DFT results

Task: estimate the hybrid DFT (HSE06) result for Ca2PtN2 [No. 71].
Answer: theoretical band-gap energy 0.66 eV

Q: What does hybrid DFT (HSE06) give for Gd2ZrO5 [No. 63] (remark: without LO-TO splitting)?
A: The maximum zone-center phonon frequency (no LO-TO splitting) is 697 cm^-1.

Task: estimate the r2SCAN+rVV10 result for HgSnSe [No. 11].
Answer: mean atomic volume 28.5 Å^3/atom

Q: What does r2SCAN+rVV10 give for the (111) surface of Y3InO6 [Ia-3]?
A: The semilocal ionisation potential IP = E_vac − E_V is 6.31 eV and the electron affinity (semilocal DFT) is 3.36 eV.

Q: What does DFT (r2SCAN) give for SrV4O10 [No. 2]?
A: The theoretical band-gap energy is 0.66 eV.

Q: What does DFT (r2SCAN) give for wurtzite CdO?
A: The shear modulus is 15.3 GPa and the E is 43.7 GPa.

Task: estimate the DFT (r2SCAN) result for Ti4GaC3 MAX phase.
Answer: B_0 187 GPa

Task: estimate the DFT (r2SCAN) result for the (01-12) facet of corundum-type Ti2O3 [No. 167].
Answer: energy of hydrogen adsorption with the regularized-restored SCAN (r²SCAN) functional 0.043 eV

Q: What does GW (G0W0@r2SCAN) give for Be2GeSiN4 [Pmn21] (start: r²SCAN)?
A: The theoretical band-gap energy is 6.55 eV.

Q: What does hybrid DFT (HSE06) give for monoclinic ZnAs2?
A: The net spin moment is 0.00 Bohr magnetons per atom.

Task: estimate the DFT (r2SCAN) result for the (110) facet of Ba4Nb14O23 [No. 65].
Answer: surface formation energy 1.18 J/m2

Task: estimate the BEEF-vdW, on RPBE's structures result for the (100) surface of Th4Si3S [I4/mmm].
Answer: E_ads(N) from BEEF-vdW -1.37 eV

Task: estimate the r2SCAN+rVV10 result for the (112) facet of SrNd2Se4 [No. 122].
Answer: surface formation energy 0.82 J/m2

Q: What does r2SCAN+rVV10 give for PdAg7 [Fm-3m]?
A: The ΔH_f is -0.04 eV atom⁻¹.

Q: What does G0W0 with spin-orbit coupling give for Na3AuSe2 [R-3c]?
A: The theoretical band-gap energy is 3.69 eV.

Task: estimate the DFT (r2SCAN) result for cubic ZnSe.
Answer: dE_g/dT near 300 K (fixed lattice, r2SCAN phonons) -0.358 meV/K